DFT results

With r²SCAN+rVV10, we obtain for LuMoO4 (space group No. 13) (no spin) a mass density of 8.05 g/cc, a cohesive energy of 6.56 eV per atom and a density of states at the Fermi energy of 0.462 per eV per atom.
With r²SCAN+rVV10, we obtain for copper(I) tetracyanoborate (space group No. 215) a mass density of 1.91 g/cc, a signed distance to the hull of all other phases (positive above) of 516 meV per atom and a cohesive energy of 5.82 eV per atom. When it is measured, the density is 1.849 g/cm³ (from X-ray cell).
With revTPSS, we obtain for ScHf3N2 (space group No. 164) a mass density of 10.90 g/cc and a density of states at the Fermi energy of 0.81 per eV per atom.
With DFT (r2SCAN), we obtain for HgZnGeS4 (space group I-4) a mass density of 4.92 g/cc, a signed distance to the hull of all other phases (positive above) of 29 meV per atom and a cohesive energy of 2.99 eV per atom.
Calculations on LaCuZnAs2 (space group No. 156) with r²SCAN+rVV10 yield a mass density of 6.64 g/cc, a signed distance to the hull of all other phases (positive above) of 7 meV per atom and a cohesive energy of 4.08 eV per atom.
With DFT (r2SCAN), we obtain for Ba4Ga3Si (space group No. 25) a mass density of 4.69 g/cc, a signed distance to the hull of all other phases (positive above) of 35 meV per atom, a cohesive energy of 3.14 eV per atom and a density of states at the Fermi energy of 0.40 per eV per atom.
With r²SCAN+rVV10, we obtain for chalcopyrite AgAlSe2 (space group I-42d) a mass density of 5.01 g/cc, a signed distance to the hull of all other phases (positive above) of -39 meV per atom and a cohesive energy of 3.79 eV per atom. Experimentally, AgAlSe2 (I-42d) has a density of 5.07 g/cm³ (chalcopyrite, X-ray).
Calculations on Zr4BN2 (space group C2/m) with DFT (r2SCAN) yield a mass density of 6.47 g/cc, a signed distance to the hull of all other phases (positive above) of 62 meV per atom, a cohesive energy of 6.83 eV per atom and a density of states at the Fermi energy of 0.34 per eV per atom.
With r²SCAN+rVV10, we obtain for PbSnS2 (space group No. 26) a mass density of 6.42 g/cc, a signed distance to the hull of all other phases (positive above) of -2 meV per atom and a cohesive energy of 3.78 eV per atom. In experiments on PbSnS2 (teallite, Pnma), the density is 6.36 g/cm³.
Calculations on YPt2Ge (space group Pnma) with r²SCAN+rVV10 yield a mass density of 12.69 g/cc, a signed distance to the hull of all other phases (positive above) of -20 meV per atom, a cohesive energy of 6.24 eV per atom and a density of states at the Fermi energy of 0.34 per eV per atom.
With DFT (r2SCAN), we obtain for Hf2Se3 (space group No. 9) a mass density of 8.73 g/cc, a signed distance to the hull of all other phases (positive above) of 18 meV per atom, a cohesive energy of 5.51 eV per atom and a density of states at the Fermi energy of 0.44 per eV per atom.
With DFT (r2SCAN), we obtain for Au6Zn8Sn (space group No. 148) a mass density of 11.30 g/cc, a signed distance to the hull of all other phases (positive above) of 28 meV per atom, a cohesive energy of 2.52 eV per atom and a density of states at the Fermi energy of 0.24 per eV per atom.
Calculations on Ca3Zr2O7 (space group No. 63) with DFT (r2SCAN) yield a mass density of 4.20 g/cc, a signed distance to the hull of all other phases (positive above) of 61 meV per atom and a cohesive energy of 6.60 eV per atom.
Calculations on Mg4Zr (space group No. 139) with DFT (r2SCAN) yield a mass density of 2.81 g/cc, a signed distance to the hull of all other phases (positive above) of 16 meV per atom, a cohesive energy of 2.50 eV per atom and a density of states at the Fermi energy of 0.48 per eV per atom.
Calculations on Sr3AlGe2 (space group No. 62) with DFT (r2SCAN) yield a mass density of 3.96 g/cc, a signed distance to the hull of all other phases (positive above) of 47 meV per atom, a cohesive energy of 3.38 eV per atom and a density of states at the Fermi energy of 0.34 per eV per atom.
With DFT (r2SCAN), we obtain for C15 LaIr2 a mass density of 15.22 g/cc, a signed distance to the hull of all other phases (positive above) of -116 meV per atom, a cohesive energy of 6.84 eV per atom and a density of states at the Fermi energy of 0.31 per eV per atom.
With r²SCAN+rVV10, we obtain for HfGe2Te4 (space group No. 166) a mass density of 6.75 g/cc, a signed distance to the hull of all other phases (positive above) of 32 meV per atom, a cohesive energy of 3.97 eV per atom and a density of states at the Fermi energy of 0.19 per eV per atom.
Calculations on Y6Ir2O (space group P21/c) with DFT (r2SCAN) yield a mass density of 7.31 g/cc, a signed distance to the hull of all other phases (positive above) of 28 meV per atom, a cohesive energy of 5.87 eV per atom and a density of states at the Fermi energy of 0.76 per eV per atom.
Calculations on GdMg2Co (space group No. 63) with DFT (r2SCAN) yield a mass density of 5.13 g/cc, a signed distance to the hull of all other phases (positive above) of 99 meV per atom, a cohesive energy of 3.05 eV per atom and a density of states at the Fermi energy of 0.69 per eV per atom.
With DFT (PBEsol), we obtain for Bi2CuO4 (space group P4/ncc) a mass density of 8.77 g/cc and a signed distance to the hull of all other phases (positive above) of -9 meV per atom. In experiments on Bi2CuO4 (P4/ncc), the density is 8.5 g/cm³ (kusachiite).
With r²SCAN+rVV10, we obtain for Er2ZnS4 (space group Fd-3m) a mass density of 5.51 g/cc.
Calculations on Ca2PtN2 (space group I4/mmm) with r²SCAN+rVV10 yield a mass density of 6.35 g/cc, a signed distance to the hull of all other phases (positive above) of -19 meV per atom and a cohesive energy of 4.92 eV per atom.
Calculations on Ba2In2Sb3 (space group No. 12) with DFT (r2SCAN) yield a mass density of 5.67 g/cc, a signed distance to the hull of all other phases (positive above) of 43 meV per atom, a cohesive energy of 3.17 eV per atom and a density of states at the Fermi energy of 0.18 per eV per atom.
Calculations on CaIn2GeN4 (space group No. 121) with DFT (r2SCAN) yield a mass density of 5.70 g/cc, a signed distance to the hull of all other phases (positive above) of 35 meV per atom and a cohesive energy of 4.14 eV per atom.
Calculations on Ca3GeN (space group Pm-3m) with DFT (r2SCAN) yield a mass density of 3.12 g/cc, a signed distance to the hull of all other phases (positive above) of -2 meV per atom, a cohesive energy of 3.85 eV per atom and a density of states at the Fermi energy of 0.59 per eV per atom.
Calculations on Hf4SiN3 (space group No. 194) with DFT (r2SCAN) yield a mass density of 12.35 g/cc, a signed distance to the hull of all other phases (positive above) of 126 meV per atom, a cohesive energy of 7.09 eV per atom and a density of states at the Fermi energy of 0.35 per eV per atom.
Calculations on Sb2O3 (space group Fd-3m) (no spin) with DFT (r2SCAN) yield a mass density of 5.37 g/cc and a cohesive energy of 4.13 eV per atom. Experimentally, Sb2O3 (phase not stated) has a cohesive energy of 4.14 eV per atom (heats of formation). Experimentally, Sb2O3 (senarmontite, Fd-3m) has a density of 5.5 g/cm³ (single crystal).
Calculations on SmBi3O6 (space group No. 146) with DFT (r2SCAN) yield a mass density of 8.94 g/cc and a signed distance to the hull of all other phases (positive above) of 54 meV per atom.
With HSE06+D3, we obtain for RhW7S16 (space group No. 1) a mass density of 7.76 g/cc and a signed distance to the hull of all other phases (positive above) of 132 meV per atom.
With DFT (r2SCAN), we obtain for ZrGe2O6 (space group No. 136) a mass density of 5.85 g/cc, a signed distance to the hull of all other phases (positive above) of 124 meV per atom and a cohesive energy of 5.74 eV per atom.
Calculations on farringtonite Mg3(PO4)2 (space group P21/c) with r²SCAN+rVV10 yield a mass density of 2.79 g/cc, a signed distance to the hull of all other phases (positive above) of 9 meV per atom and a cohesive energy of 5.61 eV per atom. Measurements on it find a density of 2.74 g/cm³ (monoclinic).
With DFT (r2SCAN), we obtain for Cu4MnTe4 (space group P-3m1) a mass density of 6.59 g/cc, a signed distance to the hull of all other phases (positive above) of 60 meV per atom, a cohesive energy of 3.24 eV per atom and a density of states at the Fermi energy of 0.38 per eV per atom.